{"compound": "splitting of Ti(CH3)2Cl2* into Ti(CH3)Cl2* and CH3* on the Al3Ti(110) surface with aluminum as the outermost layer", "method": "harmonic transition-state theory on r2SCAN+rVV10//rev-vdW-DF2", "remark": "the same calculation in rev-vdW-DF2 missed its lab check on barriers; the saddle has no imaginary mode on a rigid slab", "log₁₀ of the forward rate constant k_f (s⁻¹) at 200 °C": 8.0, "log₁₀ of the forward rate constant k_f (s⁻¹) at 300 °C": 9.1, "log₁₀ of the forward rate constant k_f (s⁻¹) at 400 °C": 9.8}
{"compound": "CH3NC(ads) → CH2NC(ads) + H(ads) on the Rh(111) surface", "method": "harmonic transition-state theory on r2SCAN+rVV10//rev-vdW-DF2", "remark": "the same calculation in rev-vdW-DF2 missed its lab check on barriers; the slab's lower magnetic state isn't used", "log₁₀ of the forward rate constant k_f (s⁻¹) at 200 °C": 4.5, "log₁₀ of the forward rate constant k_f (s⁻¹) at 300 °C": 5.6, "log₁₀ of the forward rate constant k_f (s⁻¹) at 400 °C": 6.4, "log10 of the backward rate constant in site⁻¹ s⁻¹ at 300 °C and unit coverages": 6.6}
{"compound": "the reaction SiF3N(CH3)2* → N(CH3)2* + SiF3* on Ni-terminated δ-Ni2Si(100) (axes b < a < c)", "method": "harmonic transition-state theory on rev-vdW-DF2", "remark": "this method missed its lab check on barriers; DFT didn't follow the whole path", "log₁₀ of the forward rate constant k_f (s⁻¹) at 200 °C": 3.1, "log₁₀ of the forward rate constant k_f (s⁻¹) at 300 °C": 4.7, "log₁₀ of the forward rate constant k_f (s⁻¹) at 400 °C": 5.8, "log10 of the backward rate constant in site⁻¹ s⁻¹ at 300 °C and unit coverages": 3.4, "log10 of the probability of reaction per surface impingement from the gas at 300 °C": -4.3}
{"compound": "surface reaction CCHCHCHC(ads) + O(ads) → CCHCCHC(ads) + OH(ads) on Co(0001)", "method": "harmonic transition-state theory on r2SCAN+rVV10//rev-vdW-DF2", "remark": "the same calculation in rev-vdW-DF2 missed its lab check on barriers; its magnetic state may differ from rev-vdW-DF2's", "log10 of the forward rate constant in s⁻¹ at 200 °C, per site at unit coverages": -5.4, "log10 of the forward rate constant in s⁻¹ at 300 °C, per site at unit coverages": -2.3, "log10 of the forward rate constant in s⁻¹ at 400 °C, per site at unit coverages": 0.0, "log10 of the backward rate constant in site⁻¹ s⁻¹ at 300 °C and unit coverages": 4.9}
{"compound": "loss of one Cl atom from adsorbed AlCl2I to the Al/Sc-terminated Al3Sc(111) surface, leaving AlClI* and Cl*", "method": "harmonic transition-state theory on optB88-vdW//rev-vdW-DF2", "remark": "the same calculation in rev-vdW-DF2 missed its lab check on barriers", "log₁₀ of the forward rate constant k_f (s⁻¹) at 200 °C": 9.4, "log₁₀ of the forward rate constant k_f (s⁻¹) at 300 °C": 10.0, "log₁₀ of the forward rate constant k_f (s⁻¹) at 400 °C": 10.4, "log10 of the backward rate constant in site⁻¹ s⁻¹ at 300 °C and unit coverages": 10.0, "log10 of the probability of reaction per surface impingement from the gas at 300 °C": 0.0}
{"compound": "reaction CO2* → CO* + O* on Al/Ni-terminated NiAl(110) precovered with 8.5 CO per nm²", "system": "simulation cell of 0.94 nm² in the surface plane", "method": "harmonic transition-state theory on optB88-vdW//rev-vdW-DF2", "remark": "the same calculation in rev-vdW-DF2 missed its lab check on clean surfaces' barriers; the surface itself rearranges", "log₁₀ of the forward rate constant k_f (s⁻¹) at 200 °C": 2.2, "log₁₀ of the forward rate constant k_f (s⁻¹) at 300 °C": 3.6, "log₁₀ of the forward rate constant k_f (s⁻¹) at 400 °C": 4.7, "log10 of the backward rate constant in site⁻¹ s⁻¹ at 300 °C and unit coverages": 0.8, "log10 of the reactive sticking coefficient at 300 °C, neglecting site blocking by the layer": -8.4}
{"compound": "surface reaction CH2C(O)CHCO(ads) + O(ads) → CHC(O)CHCO(ads) + OH(ads) on Ru(10-11)", "method": "harmonic transition-state theory on optB88-vdW//rev-vdW-DF2", "remark": "the same calculation in rev-vdW-DF2 missed its lab check on barriers", "log10 of the forward rate constant in s⁻¹ at 200 °C, per site at unit coverages": -3.9, "log10 of the forward rate constant in s⁻¹ at 300 °C, per site at unit coverages": -1.0, "log10 of the forward rate constant in s⁻¹ at 400 °C, per site at unit coverages": 1.1, "log10 of the backward rate constant in site⁻¹ s⁻¹ at 300 °C and unit coverages": 5.1}
{"compound": "reaction SiC* → C* + Si* on Si-terminated tetragonal MoSi2(112)", "method": "harmonic transition-state theory on RPBE//rev-vdW-DF2", "remark": "the surface itself rearranges", "log₁₀ of the forward rate constant k_f (s⁻¹) at 200 °C": 1.2, "log₁₀ of the forward rate constant k_f (s⁻¹) at 300 °C": 3.2, "log₁₀ of the forward rate constant k_f (s⁻¹) at 400 °C": 4.7, "log10 of the backward rate constant in site⁻¹ s⁻¹ at 300 °C and unit coverages": 9.2}
{"compound": "Al(CH3)F(a) → AlF(a) + CH3(a) on the molybdenum (111) surface", "method": "harmonic transition-state theory on optB88-vdW//rev-vdW-DF2", "remark": "the same calculation in rev-vdW-DF2 missed its lab check on barriers", "log₁₀ of the forward rate constant k_f (s⁻¹) at 200 °C": 9.1, "log₁₀ of the forward rate constant k_f (s⁻¹) at 300 °C": 10.0, "log₁₀ of the forward rate constant k_f (s⁻¹) at 400 °C": 10.5, "log10 of the backward rate constant in site⁻¹ s⁻¹ at 300 °C and unit coverages": 9.9}
{"compound": "reaction AlH(dmap)* → Al(dmap)* + H* on Al-terminated θ-CuAl2(001)", "system": "dmap: 1-dimethylamino-2-propoxide", "method": "harmonic transition-state theory on r2SCAN+rVV10//rev-vdW-DF2", "remark": "the same calculation in rev-vdW-DF2 missed its lab check on barriers; the saddle has no imaginary mode on a rigid slab; the surface itself rearranges", "log₁₀ of the forward rate constant k_f (s⁻¹) at 200 °C": 4.9, "log₁₀ of the forward rate constant k_f (s⁻¹) at 300 °C": 6.3, "log₁₀ of the forward rate constant k_f (s⁻¹) at 400 °C": 7.2, "log10 of the backward rate constant in site⁻¹ s⁻¹ at 300 °C and unit coverages": 10.1}
{"compound": "SiF3CH3* → CH3* + SiF3* reaction on silicon-terminated MnP-type RhSi(011) (axes b < a < c)", "method": "harmonic transition-state theory on rev-vdW-DF2", "remark": "this method missed its lab check on barriers", "log₁₀ of the forward rate constant k_f (s⁻¹) at 200 °C": -4.7, "log₁₀ of the forward rate constant k_f (s⁻¹) at 300 °C": -1.8, "log₁₀ of the forward rate constant k_f (s⁻¹) at 400 °C": 0.1, "log10 of the backward rate constant in site⁻¹ s⁻¹ at 300 °C and unit coverages": -8.4, "log10 of the probability of reaction per surface impingement from the gas at 300 °C": -14.8}
{"compound": "the reaction Ru(tmm)(CO)2* → Ru(CO)2* + tmm* on Al-terminated RuAl(100)", "system": "tmm: trimethylenemethane", "method": "harmonic transition-state theory on optB88-vdW//rev-vdW-DF2", "remark": "the same calculation in rev-vdW-DF2 missed its lab check on barriers; a bond is so stretched that an adsorbate may be little more than its pieces", "log₁₀ of the forward rate constant k_f (s⁻¹) at 200 °C": 9.9, "log₁₀ of the forward rate constant k_f (s⁻¹) at 300 °C": 10.5, "log₁₀ of the forward rate constant k_f (s⁻¹) at 400 °C": 10.9}
{"compound": "CH3CCH* → CH3CC* + H* on the Si-terminated Mo5Si3(110) surface", "method": "harmonic transition-state theory on r2SCAN+rVV10//rev-vdW-DF2", "remark": "the same calculation in rev-vdW-DF2 missed its lab check on barriers", "log₁₀ of the forward rate constant k_f (s⁻¹) at 200 °C": -1.9, "log₁₀ of the forward rate constant k_f (s⁻¹) at 300 °C": 0.8, "log₁₀ of the forward rate constant k_f (s⁻¹) at 400 °C": 2.8, "log10 of the backward rate constant in site⁻¹ s⁻¹ at 300 °C and unit coverages": 2.1, "log10 of the probability of reaction per surface impingement from the gas at 300 °C": 0.0}
{"compound": "SiCl(CH3)2(a) → SiClCH3(a) + CH3(a) on the copper (111) surface", "method": "harmonic transition-state theory on RPBE//rev-vdW-DF2", "log₁₀ of the forward rate constant k_f (s⁻¹) at 200 °C": -1.0, "log₁₀ of the forward rate constant k_f (s⁻¹) at 300 °C": 1.3, "log₁₀ of the forward rate constant k_f (s⁻¹) at 400 °C": 3.0, "log10 of the backward rate constant in site⁻¹ s⁻¹ at 300 °C and unit coverages": 8.9}
{"compound": "loss of one H atom from adsorbed SiH3 to the Si/Ti-terminated Ti5Si3(0001) surface, leaving SiH2* and H*", "method": "harmonic transition-state theory on optB88-vdW//rev-vdW-DF2", "remark": "the same calculation in rev-vdW-DF2 missed its lab check on barriers; the program warned about an electronic state", "log₁₀ of the forward rate constant k_f (s⁻¹) at 200 °C": 7.3, "log₁₀ of the forward rate constant k_f (s⁻¹) at 300 °C": 8.3, "log₁₀ of the forward rate constant k_f (s⁻¹) at 400 °C": 9.0, "log10 of the backward rate constant in site⁻¹ s⁻¹ at 300 °C and unit coverages": 2.8}
{"compound": "reaction SiN(CH3)2* + H* → HN(CH3)2* + Si* on Si-terminated C54-TiSi2(111)", "method": "harmonic transition-state theory on optB88-vdW//rev-vdW-DF2", "remark": "the same calculation in rev-vdW-DF2 missed its lab check on barriers; the saddle is only one stage's, and another may be higher; DFT didn't follow the whole path", "log10 of the forward rate constant in s⁻¹ at 200 °C, per site at unit coverages": 2.2, "log10 of the forward rate constant in s⁻¹ at 300 °C, per site at unit coverages": 4.0, "log10 of the forward rate constant in s⁻¹ at 400 °C, per site at unit coverages": 5.3}